Simulation summary

Q: What does DFT-r2SCAN give for the (001) surface of Mn4Co5Ga in P4/mmm (ending in half a plane of Ga over Co)?
A: The moment within spheres of topmost atoms (Co) is 1.82 μB and the moment within spheres of topmost atoms (Mn) is 3.30 μB.

Q: What does DFT-r2SCAN give for the (110) surface of MnCuSb in F-43m (ending in half a plane of MnCuSb over MnCuSb)?
A: The moment within spheres of topmost atoms (Mn) is 4.06 μB.

Task: estimate the DFT-r2SCAN result for the ScGdS3(100) surface in Pnma (top layer 2 S, then Gd).
Answer: moment within spheres of topmost atoms (Gd) 6.95 μB

Task: estimate the r2SCAN+rVV10 result for the Pt2CuF12(016) surface in P-1 (top layer 2 F (out of Pt2CuF12), then PtF4 (out of Pt2CuF12), CuPtF8 (out of Pt2CuF12), CuPt2F10 (out of Pt2CuF12) and Pt2CuF12) (remark: The work function lies outside the usual range, so it may be wrong).
Answer: moment within spheres of topmost atoms (Cu) 0.82 μB

Task: estimate the r2SCAN+U result for the Ge2MoO6(100) surface in C2/c (top layer half a plane of O, then Ge, half a plane of O and O).
Answer: moment within spheres of topmost atoms (Mo) 0.48 μB

Task: estimate the DFT-r2SCAN result for the (101) surface of YTiSi in P4/nmm (ending in Si over Ti).
Answer: moment within spheres of topmost atoms (Ti) 0.57 μB

Task: estimate the DFT-r2SCAN result for the hexagonal perovskite Ru2CaBa3O9(10-10) surface (top layer half a plane of Ba2Ca2, then O).
Answer: moment within spheres of topmost atoms (Ru) 1.42 μB

Q: What does DFT-r2SCAN give for the (103) surface of NdMn2Si2 in I4/mmm (ending in Mn over Si) (remark: 4f moments left out)?
A: The moment within spheres of topmost atoms (Mn) is 3.84 μB.